Computed values

## cubic Li3Ag [Pm-3m]
GGA-PBEsol results
E_form: -0.12 eV per atom

## monoclinic Cd6S4TeSe [Cm]
PET-MAD-S 1.6 (machine-learned potential) results
E_form: -0.65 eV per atom

## Al2Ga3BN6 [P3m1]
PET-OMat-S (machine-learned potential) results
E_form: -0.81 eV per atom

## trigonal CoNiAl [P3m1]
GGA-PBEsol results
E_form: -0.14 eV per atom